| Formula | Symmetry | Theory | Result |
|---|---|---|---|
| NaLi3CaC18As | P3m1 | r²SCAN | bulk modulus 124 GPa |
| B2Ga | P6/mmm | r²SCAN | calculated band gap 0.00 eV |
| Al2InSb3 | Imm2 | r²SCAN+rVV10 | volume 30.8 Å³/atom |
| Pt3Se4 | R-3m | optB86b-vdW | volume 20.1 Å³/atom |